{"formula": "tetragonal Ta4Nb5Rh", "sg": "P4/mmm, #123", "xc": "r2SCAN meta-GGA", "Ta 5d orbital occupancy per atom": 3.9, "mean energy of the filled tantalum 5d states measured from the Fermi level [eV]": -1.72, "Nb 4d orbital occupancy per atom": 4.3, "mean energy of the filled niobium 4d states measured from the Fermi level [eV]": -1.95, "Rh 4d orbital occupancy per atom": 8.2, "mean energy of the filled rhodium 4d states measured from the Fermi level [eV]": -3.27}
{"formula": "Sc5CoIn4", "sg": "P4/mmm", "xc": "r2SCAN meta-GGA", "Sc 3d PDOS at EF (states/eV/Sc atom)": 0.60, "Co 3d PDOS at EF (states/eV/Co atom)": 0.14, "In 5s PDOS at EF (states/eV/In atom)": 0.023, "In 5p PDOS at EF (states/eV/In atom)": 0.20}
{"formula": "monoclinic Ca6Mg3Ag", "sg": "P2_1/m, #11", "xc": "r2SCAN meta-GGA", "plasma frequency [eV]": 2.70, "r.m.s. Fermi speed [×10⁵ m/s]": 3.16, "λ × ρ0 [×10⁻¹⁶ Ω m²]": 24.4, "minimum plasma energy ħω_p [eV]": 2.54, "highest plasma frequency ωp in any direction [eV]": 2.92, "electrical resistivity times electron mean free path (ρ·λ) for transport along the best axis [×10⁻¹⁶ Ω m²]": 22.5}
{"formula": "hexagonal Zr3PdPtAuZn3", "sg": "P-6, #174", "xc": "r2SCAN meta-GGA", "bare Drude plasma energy [eV]": 3.26, "lowest principal unscreened plasma frequency [eV]": 2.16, "lowest-energy plasmon [eV]": 13.46, "plasmonic quality factor −ε1/ε2 at 633 nm": 0.06, "solar energy absorption of an opaque layer [%]": 42, "luminous transmittance of a 10 nm thick film [%]": 19}
{"formula": "rhombohedral Cu3MoO3F3", "sg": "R3, #146", "xc": "r2SCAN meta-GGA", "ab-plane effective electron mass [m0]": 1.0, "electron effective mass along [001] [m0]": 3.9}
{"formula": "bixbyite-type chromium sesquioxide", "xc": "r2SCAN+U", "average QTAIM charge of Cr [e]": 1.87, "average QTAIM charge of O [e]": -1.24}
{"formula": "triclinic SiH2SeS", "sg": "P1, #1", "xc": "r2SCAN+rVV10 shifted to the HSE06 gap", "static refractive index n(0)": 2.12, "high-frequency dielectric constant": 4.49, "refractive index at a wavelength of 589 nm": 2.20, "double refraction at long wavelengths": 0.124, "Δn(589 nm)": 0.161, "threshold energy for direct absorption of 1 per micrometer [eV]": 3.46}
{"formula": "tetragonal CaAgBiF6", "sg": "P4_2nm, #102", "xc": "r2SCAN shifted to the HSE06 gap", "static refractive index n(0)": 1.58, "high-frequency dielectric constant": 2.51, "refractive index at a wavelength of 589 nm": 1.60, "double refraction at long wavelengths": 0.036, "Δn(589 nm)": 0.038, "Abbe's number": 45}
{"formula": "monoclinic ScPtP", "sg": "P2_1/m, #11", "xc": "r2SCAN meta-GGA", "interband part of Im ε(ω) at a photon energy of 0.5 eV": 29, "interband part of Im ε(ω) at a photon energy of 0.75 eV": 15, "interband part of Im ε(ω) at a photon energy of 1 eV": 15, "interband part of Im ε(ω) at a photon energy of 1.25 eV": 16, "interband part of Im ε(ω) at a photon energy of 1.5 eV": 15, "interband part of Im ε(ω) at a photon energy of 2 eV": 19}
{"formula": "V2Co2Pt", "sg": "P4/mbm", "xc": "r2SCAN meta-GGA", "intensity reflection coefficient at 450 nm [%]": 65, "intensity reflection coefficient at 550 nm [%]": 64, "intensity reflection coefficient at 633 nm [%]": 61, "intensity reflection coefficient at 650 nm [%]": 61}
{"formula": "tetragonal Cd2GeSiP4", "sg": "I-4, #82", "xc": "r2SCAN meta-GGA", "me* [m0]": 0.32}
{"formula": "trigonal CrHfSnO6", "sg": "P-31c, #163", "xc": "r2SCAN+U", "average QTAIM charge of Cr [e]": 2.08, "average QTAIM charge of Hf [e]": 2.71, "average QTAIM charge of Sn [e]": 2.62, "average QTAIM charge of O [e]": -1.23}